First-principles data

crystal, space group, case, theory, result
Co₃Rh₃W₂, Amm2, +1% [001] uniaxial strain, SevenNet-l3i5 (machine-learned potential), stress along the uniaxial loading direction (positive for tension) 1.725 GPa
MoTaHfC₃, C2/m, -, vdW-DF-cx, density of states within about 0.4 eV of the Fermi energy 0.380 states/eV per atom; total-energy difference E − E(ordered Imm2) -5.553 meV/atom
TiZnCTe, R3m, -, SevenNet-l3i5 (machine-learned potential), G_VRH 15.34 GPa; aggregate Young's modulus Y (VRH) 39.77 GPa; C11 63.03 GPa; C12 22.95 GPa; C13 18.58 GPa; C33 49.33 GPa
ordered CdAl₀.₅In₁.₅O₄, R3̄m, ε_biax = +3.6% in the (0001) plane, PBE, effective mass of electrons 0.15 m₀